First-principles data

rhombohedral WZrLi<sub>2</sub>O<sub>6</sub> (space group R3)
functional: r2SCAN
static dielectric constant: 36.8

rhombohedral GaSc<sub>3</sub>O<sub>6</sub> (space group R-3)
functional: HSE06
lattice thermal conductivity in its best direction at 300 K by the Boltzmann equation in HSE06: 12.65 W/(m K)

Mg2MnNb2O8 (space group C2/c)
functional: r2SCAN+U, with HSE06's ε∞
static dielectric constant: 15.8

Zr2Fe3Al (space group P63/mmc), (10-10) surface
functional: r2SCAN
work function: 3.78 eV

rhombohedral ordered In<sub>0.5</sub>Ga<sub>1.5</sub>O<sub>3</sub> (space group R3)
functional: r2SCAN
net magnetic moment: 0.00 μB per atom

monoclinic Mg<sub>6</sub>Se<sub>5</sub>S (space group C2/m)
functional: HSE06
theoretical band gap: 2.79 eV

Ba2In2O5 (space group Ima2)
functional: G0W0 from r2SCAN, before the exciton
theoretical band gap by G0W0, before the exciton: 2.67 eV

monoclinic Bi<sub>2</sub>Ba (space group P2<sub>1</sub>/m), compare: mixture
functional: RPBE against the same mixture relaxed again
energy in RPBE above the mixture of its competing phases: 1 meV per atom

orthorhombic Zn<sub>2</sub>GeO<sub>4</sub> (space group Pnma)
functional: r2SCAN
density: 4.82 g/cm³
energy above competing phases: 42 meV/atom
cohesive energy: 4.28 eV/atom
observed: Zn2GeO4 (hexagonal, R-3): density = 4.82 g/cm³

orthorhombic LaGeBi (space group Cmcm)
functional: LDA
shear modulus: 42 GPa
Young's modulus: 105 GPa

beta-Hf
functional: r2SCAN, with independent particles
film's extinction coefficient k at 365 nm: 1.92
film's refractive index n at 365 nm: 2.82

trigonal Hf<sub>3</sub>Sc<sub>2</sub>N<sub>4</sub> (space group P-3m1)
functional: r2SCAN
bulk modulus: 213 GPa

orthorhombic Zn<sub>4</sub>Ba<sub>3</sub> (space group Cmcm)
functional: r2SCAN
shear modulus: 7 GPa
Young's modulus: 19 GPa

Bi2SiO5 (space group Cmc21)
functional: HSE06
volume: 14.1 Å³ per atom

η-Pd<sub>2</sub>Zr<sub>4</sub>O, (210) surface
functional: PBEsol
surface energy: 1.99 J/m²

ZnSr<sub>2</sub>Ge<sub>2</sub>O<sub>7</sub> melilite
functional: an optimally tuned hybrid (PBE-based)
tuned share of exact exchange at short range: 29.3 %
spread of the Wannier function that it's tuned on: 1.07 Å²

orthorhombic ZnCd<sub>2</sub>S<sub>3</sub> (space group Imm2)
functional: a thermal average over PBEsol's bands (fitted to HSE06's, with spin-orbit coupling)
remark: not converged
holes' conductivity mass on HSE06's bands: 0.919 mₑ

orthorhombic PtRaS<sub>2</sub> (space group Cmcm)
functional: r2SCAN+U
net magnetic moment: 0.00 μB per atom

rhombohedral Cd<sub>2</sub>AuCs (space group R3m)
functional: vdW-DF3-opt2
formation energy: -0.20 eV per atom

D022 Al<sub>3</sub>Ti, spin-orbit: if heavy
functional: isotropic Eliashberg theory in r2SCAN
superconducting temperature by isotropic Eliashberg theory: 0.0 K

La2Cu2Sn (space group Cmmm)
functional: r2SCAN
shear modulus: 23 GPa
Young's modulus: 61 GPa

Y4In4O11 (space group P1)
functional: HSE06
theoretical least direct gap: 2.54 eV

Tl8S3Cl2 (space group C2/m)
functional: r2SCAN+rVV10
formation energy: -0.61 eV per atom

monoclinic Nb<sub>8</sub>La<sub>3</sub>O<sub>24</sub> (space group C2/m)
functional: r2SCAN
net magnetic moment: 0.00 μB per atom

rhombohedral MoMg<sub>3</sub>O<sub>6</sub> (space group R-3)
functional: DD-r2SCANH with spin-orbit coupling
excess of the least direct gap over the band gap by DD-r2SCANH: 0.12 eV

triclinic Ba<sub>2</sub>Cu<sub>7</sub>As<sub>6</sub>O<sub>24</sub> (space group P-1)
functional: r2SCAN+U
largest atomic moment: 0.74 μB
magnetisation: 0.02 T
lead of parallel spins over the best other order: -8 meV per magnetic atom

orthorhombic GaNiY<sub>2</sub>Ge<sub>5</sub> (space group Amm2)
functional: r2SCAN
net magnetic moment: 0.00 μB per atom

monoclinic Ho<sub>5</sub>S<sub>7</sub> (space group C2/m), (20-3) surface
functional: r2SCAN
surface energy: 0.81 J/m²

hexagonal Al<sub>3</sub>NiY<sub>3</sub>Ge<sub>2</sub> (space group P-62m)
functional: r2SCAN
shear modulus: 63 GPa
Young's modulus: 153 GPa

orthorhombic Pd<sub>7</sub>Mn<sub>3</sub> (space group Cmmm), (010) surface
functional: r2SCAN+rVV10
work function: 4.64 eV

tetragonal ScKTe<sub>4</sub> (space group P4/nbm)
functional: r2SCAN
shear modulus: 19 GPa
Young's modulus: 47 GPa

Rb2Sn2S3 (space group I213)
functional: r2SCAN+rVV10
formation energy: -0.91 eV per atom